Simulation summary

With PBE, we obtain for YSc2F9 (P-3m1) an aggregate shear-wave velocity V_S of 3.660 km s⁻¹ and a Debye temperature (elastic) of 464.2 K.
With SevenNet-0 (machine-learned potential), we obtain for Th₄O₄Se₃S (#107) an aggregate shear-wave velocity V_S of 2.225 km s⁻¹ and a Debye temperature (elastic) of 277.8 K.